First-principles data

WC run on BaSr3AsBiO (space group I4mm) (remark: doubtful: it includes the strain energy of another functional's geometry) finished: enthalpy of mixing ΔH_mix from the I4mm end members Sr4AsBiO and Ba4AsBiO = -12.14 meV/atom